Calculated properties

## PtBiSe (Pmn21), +2.25% shear strain between [001] and [100]
DFT-r2SCAN results
mean density of states in a window of roughly ±0.2 eV centred on EF: 0.525 states/eV per atom
strain energy: 0.980 meV per atom
stress in shear: 0.584 GPa

## MoTaS4 (P-6m2)
r²SCAN-L results
mean density of states in a window of roughly ±0.2 eV centred on EF: 0.412 states/eV per atom

## rhombohedral CaGe2P2 (R-3m), +0.8% biaxial strain in the (0001) plane
DFT-HSE06 results
mean density of states in a window of roughly ±0.2 eV centred on EF: 0.044 states/eV per atom

## trigonal AgAu3CuSn3 (P3m1), +3% biaxial strain in the (10-10) plane
DFT-r2SCAN results
mean density of states in a window of roughly ±0.2 eV centred on EF: 0.351 states/eV per atom
mean in-plane stress σ∥ (positive = tensile): 1.943 GPa

## tetragonal GePtTi (P4/nmm), +2.25% biaxial strain in the (001) plane
DFT-r2SCAN results
mean density of states in a window of roughly ±0.2 eV centred on EF: 0.349 states/eV per atom
strain energy: 11.69 meV per atom
mean in-plane stress σ∥ (positive = tensile): 4.543 GPa

## AlSH (P-6m2)
WC results
mean density of states in a window of roughly ±0.2 eV centred on EF: 0.164 states/eV per atom
average electron speed at the Fermi level: 7.593 10⁵ m/s

## orthorhombic La4SbTe3 (Cmmm)
r²SCAN+SOC results
mean density of states in a window of roughly ±0.2 eV centred on EF: 0.549 states/eV per atom

## orthorhombic Bi3MnRu (Cmmm)
DFT-r2SCAN results
mean density of states in a window of roughly ±0.2 eV centred on EF: 0.475 states/eV per atom
near-EF spin polarization: 21.64 %
maximum atom-resolved spin moment: 4.233 μB